Computed values

## single Au atom adsorbed on monolayer MoTe2
r²SCAN+rVV10 results
shortest interatomic distance to Te at the top of the lowest hopping barrier: 2.78 Å
saddle-point height over the outermost atom of the clean surface, lowest-energy hopping path: 2.02 Å
Bader charge at the transition state of the lowest-barrier hop: -0.23 e
magnitude of the adatom's Hirshfeld magnetic moment (spin only) at the easiest hop's transition state: 0.48 Bohr magnetons